First-principles data

According to HSE06, monoclinic Al2C2Hf3Zr3 in Cm, #8 (remark: doubtful: it includes the strain energy of another functional's geometry) has an E_mix (ref. Zr3AlC and Hf3AlC, both Cmcm) of -0.392 meV per atom.